## O/Zr(0001) system after a total O2 exposure of 116 L at T = 400 K
r2SCAN (VASP) results
adsorption energy of the last O atoms: -5.04 eV
mean O adsorption energy: -6.00 eV

## chemisorbed oxygen on Os/Re(0001) capped with one monolayer of Re (+1% strain)
r2SCAN (our DFT code, free layers: 2, k points: 12, layers: 4) results
O adsorption energy at 1/4 ML: -3.85 eV

## Se dopant occupying Si site 1 in the amorphous Ti0.50Si0.50 contact film on Si (wide sample 9, neighboring atoms: 2 Ti and 2 Si)
HSE06 + SOC results
segregation energy from the bulk: -2.09 eV
shift of the electron barrier: -0.126 eV

## (100) twist grain boundary (Σ5) of W decorated with N in interstitial void no. 2
r2SCAN (our DFT code, on a learned potential's structure, mesh ang: 32) results
segregation energy per defect: -3.34 eV
boundary energy: 2.01 J/m²

## gallium in place of germanium at site 6, coordinated to 7 Ti and 2 Si, inside the amorphous Ti0.62(Si,Ge)0.38 layer contacting the Si0.5Ge0.5 substrate (sample 4)
HSE06 (VASP, unrelaxed) results
segregation energy from the bulk: -0.42 eV
shift of the electron barrier: 0.000 eV

## Pb hop along Si(0)-Ge-O at a strain of +2.5% (Ge in place of Si(II), Si(001)/SiO2 interface, model A, entry #3, r(Si-Si) = 2.40 Å, θ(Si-O-Si) = 126°)
HSE06 (CP2K, on a learned potential's structure, mesh: 2) results
energy change in the hop: -4.51 eV

## O* on strained Mo(110) (ε = +2%)
r2SCAN (our DFT code, free layers: 2, k points: 12, layers: 4) results
O adsorption energy at 1/4 ML: -4.49 eV
O adsorption energy from 1/4 to 1/2 ML: -4.22 eV

## O/Pt(1 ML)/Pd(111) (ε = +2%)
HSE06 (VASP, free layers: 2, layers: 4) results
O adsorption energy from 1/2 to 1 ML: 0.65 eV

## S-decorated (10-13) grain boundary of Ru (interstitial site no. 1)
r2SCAN results
segregation energy per defect: -0.89 eV
boundary energy: 0.16 J/m²
excess volume: 0.488 Å

## Mo Σ5(210) GB (×2 cell) + O_i (site 1) + S_i (site 2) + Mo vacancy (loose site)
r2SCAN (our DFT code, on a learned potential's structure) results
specific resistance: 1.157 fΩ m²

## the insertion of SiCl2 into ClH2Si-Cl
MP2 (PySCF, basis: jun-cc-pV(Q+d)Z) results
insertion barrier: 31.57 kJ/mol

## reaction in which SiHCl inserts into the bond between FH2Si and NH2
CCSD(T) (PySCF, basis: cc-pV(T+d)Z) results
insertion barrier: -20.08 kJ/mol

## a Σ17(530) grain boundary in Cu with O in hole 1
r2SCAN results
segregation energy per defect: -1.20 eV
boundary energy: 0.43 J/m²
excess volume: 0.442 Å
specific resistance: 0.466 fΩ m²

## substitutional S on Ge site 7 (3 Ti, 2 Ge and 1 Si neighbors) in plane 1 of the amorphous Ti0.50(Si,Ge)0.50/Si0.5Ge0.5 contact (wide sample 3)
HSE06 + SOC results
segregation energy from the bulk: -2.31 eV
shift of the electron barrier: -0.047 eV

## B impurity occupying Si site 8 in the amorphous Ti0.50Si0.50 contact film on Si (sample 1, neighbouring atoms: 7 Ti and 1 Si)
r2SCAN results
volume added by the dopant: -6.39 Å³
energy left once the dopant is taken out: 0.00040 eV
volume change left once the dopant is taken out, in size: 0.25 Å³

## As impurity occupying Si site 8 in the amorphous Ti0.62Si0.38 contact film on Si (sample 1, neighbouring atoms: 6 Ti and 2 Si)
r2SCAN (our DFT code, unrelaxed, k points: 4) results
segregation energy from the bulk: -0.64 eV
shift of the electron barrier: -0.034 eV